First-principles data

SrLa7 (#225); r²SCAN; interband part of Im ε(ω) at a photon energy of 0.5 eV: 117; interband part of Im ε(ω) at a photon energy of 0.75 eV: 67; interband part of Im ε(ω) at a photon energy of 1 eV: 49; interband part of Im ε(ω) at a photon energy of 1.25 eV: 40; interband part of Im ε(ω) at a photon energy of 1.5 eV: 24; interband part of Im ε(ω) at a photon energy of 2 eV: 18
BaRhBiAs (#129); r²SCAN+rVV10; interband part of Im ε(ω) at a photon energy of 3 eV: 6.9; interband part of Im ε(ω) at a photon energy of 5 eV: 6.7